How well do first-principles methods describe CdBr2 (P63mc)?

Lattice constant c. Measurements give 12.561 Å (Cd(OH)Cl type (C27)). Calculations give 12.84 Å with HSE06+D3 and 12.56 Å with PBE+D3(BJ).

Lattice constant a. Experiment gives 3.985 Å (Cd(OH)Cl type (C27)). Calculations give 4.021 Å with HSE06+D3 and 3.997 Å with PBE+D3(BJ).